Computed values

compound	symmetry	case	functional	remark	result
P at the coincidence interface of W(001) with TiN(001)	-	one solute atom per 0.80 nm², matched at 8:9 surface cells, rotated by 45°, TiN strained by -0.2% and -0.2%	DFT-r2SCAN	not checked against measurements; an idealized interface, with no sites tried inside the TiN	free-surface segregation energy from a substitutional site in bulk W (negative if bound) (solute on the TiN fracture surface) -1.50 eV
iodine-passivated Ge(100)-2×1 surface with one iodine atom on each dimer atom	-	etch step (*Ge)2(*GeI)GeI + H2O(g) → (*Ge)2(*GeI)Ge(OH) + HI(g) (H2O replacing I), 1.28 nm² slab model	HSE06-D3(BJ)//r²SCAN+rVV10 with a CCSD(T) cluster correction	not checked against measurements	adsorption energy before reaction (negative if bound) -0.25 eV; reaction energy (from the separated reactants to the separated products) 0.84 eV; reaction energy (from the separated reactants to the adsorbed products, before desorption) 0.47 eV; desorption energy of the gaseous product 0.37 eV
N vacancy with added O near the Al₂O₃/GaN(0001) interface	-	Al₂O₃/GaN interface 2, nitrogen-polar (0001̄) orientation of the GaN, 6.2 Å into the GaN	DFT-HSE06	one site in one model; not checked against measurements	binding energy (positive if bound) relative to a free O atom (charge +1 before and after) 7.88 eV; binding energy (positive if bound) relative to a free O atom (Fermi level at the VBM of GaN) 7.09 eV; binding energy (positive if bound) relative to a free O atom (Fermi level at mid-gap of GaN) 7.88 eV; binding energy (positive if bound) relative to a free O atom (Fermi level at the CBM of GaN) 7.57 eV
gaseous Fe(CO)3(py)⁺	-	quartet, cation of: tricarbonyl(pyridine)iron	ωB97X-D3(BJ)	a ground state's spin is unsure	Fe-C distance (center to ligand) 2.003 Å; Fe-N distance 2.056 Å; smallest C-Fe-C angle 108 degrees; largest C-Fe-C angle 109 degrees; smallest C-Fe-N angle 110 degrees; largest C-Fe-N angle 111 degrees
the reaction cyclo[CCHCHCHCHCH]* + O* → cyclo[CCCHCHCHCH]* + OH* on Rh(100)	-	-	r²SCAN+rVV10//rev-vdW-DF2	not checked against measurements	reaction energy (each species adsorbed separately) -0.05 eV
hydroxylated (101) face of α-cristobalite SiO₂ with 4.9 OH nm⁻² present as single silanols	-	band of the skeletal bend at CH bonded to two C and Ru (mixed with the antisymmetric Ru-C stretch of CH bonded to two C and Ru; the lower in wavenumber of 2 such; 2 modes per cell) at the reacting site before the step O-Ru(C5H5)* + H2O → O-Ru(OH)* + CpH (earlier: RuCp2 binds at O-H and loses Cp as CpH), A_cell = 1.6 nm²	DFT-PBEsol	not checked against measurements	infrared intensity (per cell, field normal to the surface) 4.0 km/mol
F-covered monoclinic ZrO₂(1̄11), 18.0 F atoms/nm²	-	reaction Zr* + 4 F* + DME(g) → Zr vacancy + ZrF4(DME)(g) (DME = 1,2-dimethoxyethane) at a top Zr atom (originally bonded to 6 F; already out on the surface, 6.4 Å from its lattice site), after surface restructuring, in a cell of 1.33 nm²	ωB97M-V//r²SCAN+rVV10	not checked against measurements; the surface has many rebuilt forms, and lower ones may exist; the surface is metastable, as it has a lower form	overall reaction energy per atom removed 1.09 eV
gaseous NiH(Me-amd)	-	Me-amd: N,N'-dimethylacetamidinate	r²SCAN-D4//ωB97X-D3(BJ)	the singlet is spin-contaminated, so the true gap may be twice this	energy of the singlet relative to the triplet 21.7 kJ/mol
amorphous-phase Ga₂O₃	-	Ga atom (bonded to 5 O; 2.62 Å from the defect) at interstitial H (charge +1; as a hydroxyl; nearest metals Ga at 2.4 Å, Ga at 2.4 Å, Ga at 2.6 Å, Ga at 2.7 Å and Ga at 3.4 Å)	DFT-r2SCAN	such values missed their lab check; a learned potential made the glass	quadrupole coupling C_Q of ⁷¹Ga -23.3 MHz; field-gradient asymmetry η 0.25
MoO₂Cl₂(ads) → MoO₂Cl(ads) + Cl(ads) on Mo₃Si(110) (Si termination, I precoverage 5.9 nm⁻²)	-	lateral cell area: 1.35 nm²	harmonic transition-state theory on RPBE//rev-vdW-DF2	the barrier may be far too high, as the path may not begin at the reactant's lowest pose; the layer rearranges into a higher form than its reference, and a lower one may exist; may be too fast, as any rise to the separated fragments isn't counted; the reactant is unbound in this method, so this means little	log10 of the forward rate constant in s⁻¹ (200 °C) -2.1; log10 of the forward rate constant in s⁻¹ (300 °C) 0.5; log10 of the forward rate constant in s⁻¹ (400 °C) 2.2
3C-carborundum	F4̄3m, #216	complex formed by antisite C on the Si sublattice and an O dopant on a C site, 3C, charge state +1, point group C3v	DFT-r2SCAN	-	mean distance from C to 3 C neighbours (for the defect's C) 1.572 Å; mean distance from O to 3 Si neighbours (for the defect's O) 1.840 Å; net spin moment 1 μB
c-diindium trioxide	-	La dopant on an In site, In site with C2 symmetry, charge state +2, free-carrier scattering neglected, defect concentration 1 × 10²⁰ cm⁻³	HSE06 (partly with r²SCAN force constants) + T-matrix and Boltzmann transport	the same calculation in r2SCAN missed its lab check on dopants that give free carriers; the defect's scattering is probably a little low	mean phonon-defect scattering rate (0.5 THz) 0.37 ns⁻¹; mean phonon-defect scattering rate (1 THz) 8.2 ns⁻¹; mean phonon-defect scattering rate (1.5 THz) 75 ns⁻¹; mean phonon-defect scattering rate (2 THz) 130 ns⁻¹; mean phonon-defect scattering rate (3 THz) 130 ns⁻¹; mean phonon-defect scattering rate (4 THz) 100 ns⁻¹
GaAs (gallium monoarsenide)	-	complex formed by a Se dopant on an As site and a missing Ga atom, charge 0, spin 1, about Cs symmetry, nucleus: As with 4 Ga at 2.45 to 2.47 Å, 4.06 Å from the atom with the most spin, mean of 2 alike	DFT-HSE06	the ground state is unsure	quadrupole coupling eQVzz/h of ⁷⁵As 10.8 MHz; field-gradient asymmetry η 0.77; net spin on the atom (in its Voronoi cell) 0.041 electrons; net s spin on the atom (in its PAW sphere) 0.001 electrons; net p spin on the atom (in its PAW sphere) 0.024 electrons
a-In–Ga–Zn–O with cation ratio In:Ga:Zn = 1:4:1	-	O atom (neighbours Ga at 1.88 Å (which has 4 O), Zn at 2.03 Å (4 O), Zn at 2.03 Å (4 O), In at 2.14 Å (6 O)), defect-free quenched configuration #1, spectral broadening 1 eV, measured ZnO peak used as the energy calibration standard	r²SCAN with a full core hole	such values missed their lab check; a learned potential made the glass	onset of the O K-edge absorption (where the cross-section reaches 0.25 Mb) 532.57 eV; centroid of the O K-edge absorption (over 528 to 548 eV) 538.90 eV; peak energy of the O K-edge absorption (1st of 2 peaks) 534.1 eV; peak energy of the O K-edge absorption (2nd of 2 peaks) 536.8 eV
polar orthorhombic Hf₀.₅Zr₀.₅O₂ (space group 29) with cation-site Ag at 6.25% and compensating O vacancies on 4.69% of the O sublattice	-	cell and ions relaxed to zero stress, single Hf₁₅Zr₁₅Ag₂O₆₁ SQS cell, single-domain state, 1 along the long axis, 3 along P measured from the fluorite phase	DFT-r2SCAN	not checked against measurements; functionals disagree widely	piezoelectric constant d33 -0.3 pm/V; piezoelectric constant d33,f of a clamped film (along c) -1.00 pm/V
Al-doped GaN (P63mc, 2.78% of Ga sites substituted, 1.2×10²¹ cm⁻³)	-	periodically repeated neutral dopants, lattice constants fixed at the undoped r2SCAN values, no SOC	DFT-r2SCAN	not checked against measurements	number of free carriers per dopant in the host's bands 0.00
I2* dissociation into 2 I* on the Al/Ni-terminated NiAl(110) surface	-	-	RPBE//rev-vdW-DF2	no saddle, as the path falls straight to the products; a reactant or product has no intact minimum	energy of the proposed path's top relative to the gas-phase reactant -0.76 eV
Al(CH₃)F₂(ads) → AlF₂(ads) + CH₃(ads) on mixed-terminated (Al/Ru) RuAl(110)	-	-	rev-vdW-DF2	-	Al-C distance in the transition state (breaking bond) 2.29 Å; magnitude of the transition state's imaginary frequency (rigid slab) 70 cm-1; net Bader charge on the adsorbate in the transition state -0.01 e; zero-point correction to the forward barrier -0.02 eV
CoSi2	Fm-3m	randomly placed Ir atoms on Co sites, 12.1 per 100 lattice sites, or 36% of the Co sites	DFT-PBEsol	a cell changed shape, which a film might not allow	root-mean-square displacement of the atoms from their lattice sites 0.18 Å; largest principal strain against the perfect crystal at equal volume (in any cell, uncertain by up to 2 points) 3.3 %
SiH3N(CH3)2 adsorbed on Si-terminated C54-TiSi2(111) precovered with 1.7 C6H6 per nm²	-	1.82 nm² cell	optB88-vdW//rev-vdW-DF2	the same calculation in rev-vdW-DF2 missed its lab check on clean surfaces; an adsorbed state may be short-lived; the clean surface's cell may differ in width	change in adsorption energy from the clean surface (positive if weaker) -0.08 eV
the gas-phase protolysis MoH2(EtCp)2 + CH3OH → MoH2(CH3O)(EtCp) + EtCpH	-	EtCpH: 1-ethylcyclopentadiene	PBE0-D3(BJ)//ωB97X-D3(BJ)	the same calculation in ωB97M-V missed its lab check on activation energies; the saddle lies below the separated products; part of the path wasn't followed, so the barrier may be higher	activation enthalpy at 298 K (from separated reactants, singlet path) 146.7 kJ/mol
monoclinic hafnium(IV) oxide	P2₁/c, #14	complex formed by a Sn dopant on a Hf site and a Sn dopant on a Hf site, charge -1, spin 1/2, about C1 symmetry, nucleus: O with 2 Hf at 2.01 to 2.10 Å and 1 Sn at 2.06 Å, 2.06 Å from the atom with the most spin	DFT-HSE06	this charge is never the stable one	isotropic ¹⁷O hyperfine coupling a -59.6 MHz; axial ¹⁷O hyperfine coupling b (A∥ = a + 2b) -9.34 MHz; quadrupole coupling eQVzz/h of ¹⁷O -2.10 MHz; field-gradient asymmetry η 0.53; net spin on the atom (in its Voronoi cell) 0.059 electrons; net s spin on the atom (in its PAW sphere) 0.007 electrons
reactant complex of the gas-phase protolysis Hf(N(CH3)2)3Cp + CH3OH → Hf(N(CH3)2)2(CH3O)Cp + HN(CH3)2	-	singlet state	PW6B95-D3(BJ)//ωB97X-D3(BJ)	not checked against measurements	enthalpy at 298 K relative to the separated reactants -29.0 kJ/mol
one W atom inserted into an a-C:H network containing 36% hydrogen	-	E_F at midgap	r²SCAN+rVV10 on r²SCAN geometries	not checked against measurements; the glass is a bond-switching model; no lower charge was tried; an electronic state is unsure	most stable charge state 0.00 e